r²SCAN run on Mg3IrIn3Ge2 (P-62m) finished: Fermi-level DOS projected onto Ir 5d orbitals (per eV per Ir atom) = 0.27, Fermi-level DOS projected onto In 5s orbitals (per eV per In atom) = 0.061, Fermi-level DOS projected onto In 5p orbitals (per eV per In atom) = 0.26, Fermi-level DOS projected onto Ge 4s orbitals (per eV per Ge atom) = 0.019, Fermi-level DOS projected onto Ge 4p orbitals (per eV per Ge atom) = 0.64
r2SCAN+U run on FeP2TeO8 (P-1) finished: incompressibility = 19 GPa